Computed values

r2SCAN run on orthorhombic potassium gold sulfide K6Au3S2 in Immm, #71 finished: D_calc = 4.32 g/cm³, energy relative to the most stable decomposition products = 51 meV per atom, E_coh = 2.74 eV/atom, N(E_F) = 0.13 per eV per atom
PBEsol run on monoclinic rubidium potassium tungsten oxide RbKWO4 in C2/m, #12 finished: D_calc = 4.61 g/cm³
PBEsol run on cubic calcium palladium phosphide CaPd3P in Pm-3m, #221 finished: D_calc = 7.01 g/cm³, N(E_F) = 0.46 per eV per atom
r²SCAN+rVV10 run on orthorhombic BaICl in Pnma, #62 finished: D_calc = 4.84 g/cm³, energy relative to the most stable decomposition products = -46 meV per atom, E_coh = 4.28 eV/atom [measured: BaICl (Pnma): density 4.6 g/cm³ (Eu-doped)]
r2SCAN run on trigonal strontium lead fluoride SrPb2F6 in P-3m1, #164 finished: D_calc = 6.71 g/cm³, energy relative to the most stable decomposition products = 1 meV per atom, E_coh = 4.53 eV/atom
r²SCAN+rVV10 run on KInO2 in R-3m finished: D_calc = 5.40 g/cm³, energy relative to the most stable decomposition products = -136 meV per atom, E_coh = 4.20 eV/atom
PBEsol run on tetragonal ZnScGeP in P4/nmm, #129 finished: D_calc = 5.54 g/cm³, N(E_F) = 0.30 per eV per atom
r²SCAN+rVV10 run on C40 TaSi2 in P6222, #180 finished: D_calc = 9.16 g/cm³, energy relative to the most stable decomposition products = -122 meV per atom, E_coh = 6.48 eV/atom, N(E_F) = 0.31 per eV per atom [measured: density 9.14 g/cm³ (given as specific gravity)]
r2SCAN run on cubic OsBaO3 finished: D_calc = 9.55 g/cm³, energy relative to the most stable decomposition products = 92 meV per atom, E_coh = 5.64 eV/atom, N(E_F) = 0.20 per eV per atom
PBEsol run on hexagonal intermetallic SrPd2Cu3 in P6/mmm, #191 finished: D_calc = 8.31 g/cm³, N(E_F) = 0.32 per eV per atom
r2SCAN run on PbFCl-type BaBrF finished: D_calc = 5.13 g/cm³, energy relative to the most stable decomposition products = -66 meV per atom, E_coh = 4.86 eV/atom [measured: density 4.96 g/cm³ (291 K)]
r²SCAN+rVV10 run on orthorhombic TiK2OF4 in Pnma, #62 finished: D_calc = 3.14 g/cm³, E_coh = 5.08 eV/atom
r²SCAN+rVV10 run on RbAgClF2 in I4/mcm finished: D_calc = 4.50 g/cm³, energy relative to the most stable decomposition products = 57 meV per atom, E_coh = 3.21 eV/atom, N(E_F) = 0.19 per eV per atom
r2SCAN run on tetragonal ordered CaMg0.5Cd0.5 in P4/mmm, #123 finished: D_calc = 3.06 g/cm³, energy relative to the most stable decomposition products = 13 meV per atom, E_coh = 1.97 eV/atom, N(E_F) = 0.67 per eV per atom
r²SCAN+rVV10 run on K2AcClF4 in P4/mmm finished: D_calc = 4.25 g/cm³, energy relative to the most stable decomposition products = 28 meV per atom, E_coh = 4.93 eV/atom
r²SCAN+D4 run on monoclinic AlSbI5 in C2, #5 finished: D_calc = 4.12 g/cm³, energy relative to the most stable decomposition products = 25 meV per atom
r2SCAN run on tetragonal barium beryllium sulfide BaBeS2 in I-42d, #122 finished: D_calc = 3.97 g/cm³, energy relative to the most stable decomposition products = 133 meV per atom, E_coh = 4.63 eV/atom
r2SCAN run on monoclinic potassium bismuth tungsten oxide KBiW2O8 in C2, #5 finished: D_calc = 7.35 g/cm³, energy relative to the most stable decomposition products = 41 meV per atom, E_coh = 5.63 eV/atom [measured: KBiW2O8 (C2/c): density 7.51 g/cm³ (single crystal, calculated from the unit cell, X-ray density)]
PBEsol run on trigonal titanium carbide Ti7C in P3m1, #156 finished: D_calc = 4.67 g/cm³, N(E_F) = 0.84 per eV per atom
r²SCAN+rVV10 run on cubic ordered TlI0.5Br0.5 in Fm-3m, #225 finished: D_calc = 7.57 g/cm³, E_coh = 2.73 eV/atom
PBEsol run on triclinic ZnWO4·H2O in P-1, #2 finished: D_calc = 5.24 g/cm³
r2SCAN run on monoclinic intermetallic Yb2PdCu2Zn4 in C2/m, #12 finished: D_calc = 9.37 g/cm³, energy relative to the most stable decomposition products = 56 meV per atom, E_coh = 2.80 eV/atom, N(E_F) = 0.58 per eV per atom
r²SCAN+rVV10 run on tetragonal Pd2SBr2 in I41/amd, #141 finished: D_calc = 4.70 g/cm³, energy relative to the most stable decomposition products = 62 meV per atom, E_coh = 3.35 eV/atom
r2SCAN run on monoclinic Sr3O5 in C2/m, #12 finished: D_calc = 4.77 g/cm³